r2SCAN+rVV10 predicts that the reaction O-Hf(MeCp)2(OMe)* + H2O → O-Hf(MeCp)2(OH)* + MeOH (co-reactant's ligand exchange; following O-H* + Hf(MeCp)2Me(OMe) → O-Hf(MeCp)2(OMe)* + CH4; the grafted Hf is bonded to one O of the surface) on α-cristobalite SiO2(101) surface with a single-silanol density of 4.9 nm⁻² (in-plane supercell area 1.63 nm²) has a Bader net atomic charge on the reacting Hf atom, transition state of 2.42 e.
r2SCAN+rVV10 predicts that the etch step *HfF + HF(g) → *HfF-F + H (on 1 O) (HF splitting its H-F bond; once the site has reacted with 1 HF) on clean m-HfO2(-111) (1.31 nm² slab cell) (remark: the saddle covers only a later part of the step) has a QTAIM charge of the reacting Hf atom in the transition state of 2.77 e, a QTAIM charge of the reacting O atom in the transition state of -1.32 e, a QTAIM charge of the reacting F atom in the transition state of -0.78 e and a QTAIM charge of the reacting H atom in the transition state of 0.63 e.
r2SCAN+rVV10 predicts that the reaction O-Hf(NEtMe)3* + H2O → O-Hf(NEtMe)2(OH)* + HNEtMe (co-reactant's ligand exchange; following O-H* + Hf(NEtMe)4 → O-Hf(NEtMe)3* + HNEtMe; the grafted Hf is bonded to two O of the surface) on hydroxylated m-ZrO2(-111), OH_br density = 4.5 nm⁻² (br = bridging) (in-plane supercell area 1.33 nm²) has a Bader net atomic charge on the reacting Hf atom, transition state of 2.56 e, a Bader net atomic charge on the reacting N atom, transition state of -1.25 e, a Bader net atomic charge on the reacting O atom, transition state of -1.23 e and a Bader net atomic charge on the reacting H atom, transition state of 0.56 e.
r2SCAN+rVV10 gives the reaction N-H* + Hf(NMe2)4 → N-Hf(NMe2)3* + HNMe2 (Hf(NMe2)4 = tetrakis(dimethylamido)hafnium) at a full inhibitor layer of CF3COOH (bound by CF3COOH + NH2* → C2O2F3* + NH3; 3.4 per nm²), less one molecule per cell, on a-Si3N4 with an areal density of 4.3 per nm² for NH2 and 4.3 per nm² for NH (in-plane cell area 1.16 nm²) (remark: one patch of a glass that a learned potential made; the slab has a lower form) a Bader net atomic charge of the reacting Hf at the saddle point of 2.40 e.
r2SCAN+rVV10 predicts that the reaction HfCl4 → HfCl3* + Cl* at a full inhibitor layer of 3-hexyne (bound by hexyne → C6H9* + ½ H2; 3.2 per nm²), less one molecule per cell, on clean Ru(0001) surface (in-plane cell area 1.57 nm²) has a Bader net atomic charge of the reacting Hf at the saddle point of 2.17 e and a Bader net atomic charge of the reacting Cl at the saddle point of -0.56 e.
r2SCAN+rVV10 predicts that the reaction HfCl4 → HfCl3* + Cl* on bare Cu(110) (1.08 nm² cell) (remark: the saddle may be that of another motion) has a Bader net atomic charge of the reacting Hf at the saddle point of 2.07 e and a Bader net atomic charge of the reacting Cl at the saddle point of -0.57 e.
r2SCAN+rVV10 gives the reaction N-H* + Hf(NMe2)4 → N-Hf(NMe2)3* + HNMe2 (first ligand exchange) on TiN(111), with a full layer of NH in the places of the next N (in-plane supercell area 0.93 nm²) (remark: crowded by its periodic images) a Bader net atomic charge on the reacting Hf atom, transition state of 2.46 e.
r2SCAN+rVV10 gives the reaction HfCl4 → HfCl3* + Cl* at a full inhibitor layer of CF3COOH (bound by CF3COOH → C2OF3* + O* + ½ H2; 3.4 per nm²), less one molecule per cell, on clean W(110) surface (in-plane cell area 1.48 nm²) (remark: an unconfirmed saddle) a Bader net atomic charge of the reacting Hf at the saddle point of 2.43 e and a Bader net atomic charge of the reacting Cl at the saddle point of -0.59 e.
r2SCAN+rVV10 predicts that the ligand transfer F* + Ga(NMe2)3 → NMe2* + GaF(NMe2)2, which hands NMe2 to a top Hf atom (originally bonded to 6 F) on HfF4 (100) (1.52 nm² slab cell) has a QTAIM charge of the reacting Hf atom in the transition state of 2.83 e, a QTAIM charge of the reacting F atom in the transition state of -0.75 e, a QTAIM charge of the reacting Ga atom in the transition state of 1.80 e and a QTAIM charge of the reacting N atom in the transition state of -1.26 e.
r2SCAN+rVV10 gives the reaction O-H* + HfCl4 → O-HfCl3* + HCl at a full inhibitor layer of bis(dimethylamino)dimethylsilane (bound by SiMe2(NMe2)2 + H* → SiC4H12N* + C2H7N; 1.8 per nm²), less one molecule per cell, on amorphous Al2O3 film surface with an areal OH density of 7.2/nm² (in-plane cell area 1.11 nm²) (remark: one patch of a glass that a learned potential made; the slab has a lower form) a Bader net atomic charge of the reacting Hf at the saddle point of 2.60 e and a Bader net atomic charge of the reacting Cl at the saddle point of -0.30 e.
r2SCAN+rVV10 predicts that the reaction O-H* + Hf(NMe2)4 → O-Hf(NMe2)3* + HNMe2 (first ligand exchange) on hydroxylated MgO(111), with 13.1 bridging OH per nm² (0.91 nm² cell) (remark: crowded by its periodic images) has a Bader net atomic charge on the reacting Hf atom, transition state of 2.51 e and a Bader net atomic charge on the reacting N atom, transition state of -1.20 e.
r2SCAN+rVV10 predicts that the reaction Hf(NMe2)4 → Hf(NMe2)3* + NMe2* (Hf(NMe2)4 = tetrakis(dimethylamido)hafnium) on clean (111) face of CoSi2 exposing a Si-Co-Si triple layer (in-plane cell area 1.10 nm²) (remark: crowded by its periodic images) has a Bader net atomic charge of the reacting Hf at the saddle point of 2.11 e and a Bader net atomic charge of the reacting N at the saddle point of -1.46 e.
r2SCAN+rVV10 predicts that the reaction Hf(OtBu)4 → Hf(OtBu)3* + OtBu* (Hf(OtBu)4 = tetrakis(tert-butoxo)hafnium) on clean Pt(111) surface (in-plane cell area 1.67 nm²) (remark: its electronic state is in doubt; the saddle may be that of another motion) has a Bader net atomic charge of the reacting Hf at the saddle point of 2.49 e and a Bader net atomic charge of the reacting O at the saddle point of -0.96 e.